H_i in a-In-Ga-Zn-O (In:Ga:Zn = 1:3:6), 154-atom sample no. 1 / r2SCAN + transition-state theory (remark: a learned potential made the glass; the activation energy is too high, to judge by measurements) / log D (base 10, D in cm²/s) for the +1 charge state at 100 °C: -15.8 / log D (base 10, D in cm²/s) for the +1 charge state at 200 °C: -12.8 / log D (base 10, D in cm²/s) for the +1 charge state at 300 °C: -10.9 / log D (base 10, D in cm²/s) for the +1 charge state at 400 °C: -9.5